Simulation summary

r2SCAN+rVV10//rev-vdW-DF2 gives Mo(NH3)F2* → MoF2* + NH3* on the Mo/N-terminated β-Mo2N(001) surface (remark: the same calculation in rev-vdW-DF2 missed its lab check) an activation energy (E_a) relative to the adsorbed reactant state of 0.72 eV.
r2SCAN ΔSCF predicts that an In atom (neighbours O at 2.09, 2.14, 2.20 and 2.24 Å; H at 1.82 Å; nearest metal Ga at 3.17 Å; 1.82 Å from the defect) at an O vacancy holding two H (charge +2; as one H on metal and a hydroxyl; the missing O was bonded to 3 In; nearest metals In at 1.8 Å, In at 2.5 Å, In at 2.7 Å, Zn at 3.3 Å and In at 3.5 Å) in a-In–Ga–Zn–O with cation ratio In:Ga:Zn = 3:1:1 (remark: not checked against measurements; a learned potential made the glass; without the cell's charged background, about 0.2 eV higher per unit of positive charge) has an In 3d binding energy relative to the average for indium in the defect-free film of 0.18 eV.
RPBE//rev-vdW-DF2 gives the reaction Rh(acac)(cod)* → Rh(CH3C(O)CHC(CH2)O)(cod)* + H* on Rh(211) (acac: acetylacetonate, cod: 1,5-cyclooctadiene) an activation energy (E_a) relative to the adsorbed reactant state of 0.48 eV and a transition-state energy relative to the gas-phase reactant of 0.58 eV.
r2SCAN with semicore states gives a Ga atom (bonded to 5 O at 1.84 to 2.01 Å) in Ga2O3 with an amorphous structure (non-defective cell, melt-quench realization 4) (remark: such values missed their lab check; a learned potential made the glass) a ⁷¹Ga quadrupolar coupling constant C_Q of -11.3 MHz.
rev-vdW-DF2 predicts that TaH3(cyclo[CCHCHCHCH])Cp adsorbed on Si-terminated TaSi2(10-12) (remark: this method missed its lab check) has a formation energy w.r.t. Ta(s) + CH4(g) + H2(g) of 9.17 eV.
r2SCAN ΔSCF on r2SCAN+rVV10 geometries gives a surface Si atom (bonded to F and 2 Si, and to C of the adsorbate; 1.4 Å below the adsorbate-free surface's top heavy atom) beside reacted CoCp(CO)2 (inserted into a surface Si-Si bond) on Si(100)-(2×1):F with F–Si–Si–F dimers (adsorbed at a surface density of 0.85 × 10¹⁴ per cm²) (remark: its lab check passed, but had no case like this; other products may be lower) a BE(Si 2p3/2) relative to E_vac of the surface prior to adsorption (single-line experimental calibration) of 106.62 eV, a binding energy offset of the silicon 2p3/2 photoemission peak from the substrate's own peak of 1.08 eV, an initial-state part of BE(Si 2p3/2) − BE(substrate Si 2p3/2) of 0.50 eV and a core-hole screening contribution to the Si 2p3/2 BE shift relative to the substrate signal of 0.58 eV.
ωB97M-V without VV10//ωB97X-D3(BJ) gives gaseous SnOCl (name: chlorooxotin) a dipole moment μ of 3.28 D.
HSE06 ΔSCF on r2SCAN geometries predicts that an O atom (of a hydroxyl; neighbours Zn at 2.03 Å (which has 4 O), Zn at 2.05 Å (4 O), In at 2.15 Å (5 O); H at 0.969 Å; 0.97 Å from the defect) at an O vacancy holding two H (charge +2; as one H on metal and a hydroxyl; the missing O was bonded to 2 Ga and 1 Zn; nearest metals Ga at 1.8 Å, Zn at 2.0 Å, Ga at 2.7 Å, Zn at 3.1 Å and Zn at 3.6 Å) in a-InGaZnO4 (low density, 5.24 g/cc) (remark: a learned potential made the glass; without the cell's charged background, about 0.2 eV higher per unit of positive charge) has an O 1s binding energy relative to the average for oxygen in the defect-free film of 1.99 eV.
r²SCAN predicts that Ir on Hf's site in monoclinic HfO2 in P21/c (net spin 0 μB at charge +1 and 1 μB at charge 0) (remark: the spin is unsure; this method missed its lab check) has a (+/0) donor level above the valence band of 1.09 eV and a (+/0) donor level below the conduction band of 3.49 eV.
r2SCAN-D4/SMD//B3LYP-D4 predicts that the aqueous cleavage of the Si-N bond of Si(OH)3-NHSiH3 (a cluster model of silicon nitride) by HF with H3PO4 (3 further explicit waters, etchant at 1 mol/L, its parts already together, associative path) (remark: this method missed its lab check; ωB97M-V's Si-N barriers are far below those from measured etch rates) has a ΔG‡(25 °C, largest rise from reactants or any earlier minimum) of 34.6 kJ mol⁻¹ and a log10 of the reaction rate per bond in 1/s from the Eyring equation at 25 °C with the preassociated etchant complex at 1 M of 6.7.
DD-r2SCAN predicts that the H_{i} defect in alpha-quartz silica in P3_221 (total magnetic moment 0 μB for q = +1 and 1 μB for q = 0) (remark: one charge is never the lowest (negative U)) has a (+/0) donor level above the valence band of 7.14 eV and a (+/0) donor level below the conduction band of 3.44 eV.
transition-state theory on optB88-vdW//r2SCAN+rVV10 predicts that bis(cyclopentadienyl)ruthenium adsorbed on 4H-SiC(0001), with one H on each top Si atom (0.98 nm² cell) (remark: not checked against measurements; on the hexagonally stacked one of this polytype's two terraces) has a lg(k_des/s⁻¹), molecular desorption, T = 150 °C of 11.1, a lg(k_des/s⁻¹), molecular desorption, T = 250 °C of 12.1, a lg(k_des/s⁻¹), molecular desorption, T = 350 °C of 12.7 and a lg(k_des/s⁻¹), molecular desorption, T = 450 °C of 13.1.
PBE0-D3(BJ) gives the gas-phase reaction InHI2 → InHI + I a length of the In-I bond to the dissociating ligand before dissociation of 2.649 Å, a sum of Wiberg-Mayer bond orders to the leaving ligand of 1.07, a k_rel (relaxed force constant) of the bond undergoing dissociation of 150 N/m, an atoms-in-molecules (AIM) charge on the leaving ligand in the reactant of -0.43 e and a vertical electronic dissociation energy (unrelaxed fragments) of 306 kJ mol⁻¹.
rev-vdW-DF2 predicts that BHCl2(ads) on Ni(111) has a nearest surface Ni distance from adsorbate Cl of 2.35 Å, a nearest surface Ni distance from adsorbate B of 2.02 Å, a nearest surface Ni distance from adsorbate H of 1.65 Å, a r(Cl–B) within the adsorbate of 1.87 Å and a r(B–H) within the adsorbate of 1.30 Å.
scalar-relativistic r2SCAN gives an isolated pair of neutral In and Ir atoms (lowest electronic state found, head-on collision, by centre-of-mass energy) (remark: not checked against measurements; lacks spin-orbit coupling, which matters here) a distance of closest approach at 1 eV of 1.961 Å, a distance of closest approach at 3 eV of 1.886 Å, a distance of closest approach at 10 eV of 1.726 Å, a distance of closest approach at 30 eV of 1.511 Å and a distance of closest approach at 100 eV of 1.243 Å.
binary-encounter-Bethe (BEB) theory on Hartree-Fock orbitals with an ωB97M-V threshold predicts that gaseous GeH3(NMe2) (name: (dimethylamino)germane) (remark: not checked against measurements) has a total electron-impact ionization cross section Q_ion(70 eV) of 12.3 Å², a total electron-impact ionization cross section Q_ion(100 eV) of 11.8 Å², a total electron-impact ionization cross section Q_ion(200 eV) of 9.19 Å², a total electron-impact ionization cross section Q_ion(500 eV) of 5.30 Å² and a total electron-impact ionization cross section Q_ion(1000 eV) of 3.19 Å².
PBEsol gives the asymmetric 46.8° grain boundary (1 -12 8)/(14 -3 2) (Σ19) in fcc Ir (remark: not checked against measurements) an excess energy of the grain boundary per unit area of 1.82 J m⁻².
HISS predicts that N_O in amorphous In-Ga-Zn-O (In:Ga:Zn = 1:1:2) (O site originally coordinated by three Zn at 1.96, 1.97 and 2.12 Å and one In at 2.17 Å) (remark: a learned potential made the glass; not checked against measurements, and a related check on crystals missed; one site in one model) has a (+/-) transition level below the conduction band of 1.70 eV and a (+/-) transition level above the valence band of 1.62 eV.
LDA predicts that cation-codoped polar orthorhombic HfO2 containing Y (6.25% of cation sites) and Ta (6.25% of cation sites) ((001) thin film under +2% epitaxial strain, equal biaxial, one Hf28Y2Ta2O64 SQS supercell, single-domain, Cartesian 1 along the longest lattice vector of the polar cell, 3 along +P with fluorite as the zero of polarization) (remark: not checked against measurements) has a stress-form piezoelectric constant (e33) of -2.08 C/m², a stress-form piezoelectric constant (e31) of -2.34 C/m², a stress-form piezoelectric constant (e32) of -1.63 C/m², a stress-form piezoelectric constant (e15) of -0.44 C/m² and a stress-form piezoelectric constant (e24) of 0.56 C/m².
LDA predicts that polar orthorhombic (Pca21) HfO2 with Y on 12.5% of the cation sites and compensating vacancies on 3.12% of the O sites ((111) film at +2% biaxial strain, one quasi-random Hf28Y4O62 cell, single domain, axis 1 the long one and 3 along the polarization as counted from fluorite) (remark: not checked against measurements; the polar phase is strongly distorted) has a stiffness matrix element C44 of 71 GPa, a stiffness matrix element C55 of 58 GPa and a stiffness matrix element C66 of 88 GPa.
RPBE gives a single Mo adatom on the Ru_0.75Zr_0.25 top layer of Ru(0001) (remark: the same calculation in r2SCAN+rVV10 missed its lab check on metal adatoms; the added element's arrangement is assumed) an adatom binding energy relative to the free atom (negative = bound) of -5.320 eV.
transition-state theory on ωB97M-V//PBE0-D3(BJ) predicts that the gas-phase reaction RuCp(allyl)(CO) + NH3 → RuCp(NH2)(CO) + propene (remark: not checked against measurements; the barrier from the reactants' complex may be much higher) has a log10(k′/s⁻¹), with k′ the pseudo-first-order rate constant at 100 Pa co-reactant and 200 °C of -9.8, a log10(k′/s⁻¹), with k′ the pseudo-first-order rate constant at 100 Pa co-reactant and 300 °C of -7.6 and a log10(k′/s⁻¹), with k′ the pseudo-first-order rate constant at 100 Pa co-reactant and 400 °C of -6.1.
ωB97X-D3(BJ) predicts that gaseous IrH2⁻ (singlet, anion of: iridium dihydride) (remark: a ground state's spin is unsure) has a zero-point energy correction of 0.323 eV.
B2GP-PLYP-D3(BJ)//ωB97X-D3(BJ) gives the gas-phase dissociative ionization e⁻ + Hf(O)H → HfO⁺ + H + 2 e⁻ (remark: not checked against measurements) a thermodynamic threshold energy at 0 K of 9.89 eV.